- cubic MgO (magnesium oxide) (space group Fm-3m), (111)[-1-12] shear loading, all other σ_ij = 0: r2SCAN meta-GGA Mg-O bond length (most elongated bond of this type) under a shear strain of 0% 2.098 angstrom, Mg-O bond length (most elongated bond of this type) under a shear strain of 1.4% 2.113 angstrom, Mg-O bond length (most elongated bond of this type) under a shear strain of 3.5% 2.138 angstrom, Mg-O bond length (most elongated bond of this type) under a shear strain of 7% 2.181 angstrom, Mg-O bond length (most elongated bond of this type) under a shear strain of 10.5% 2.227 angstrom, Mg-O bond length (most elongated bond of this type) under a shear strain of 14% 2.276 angstrom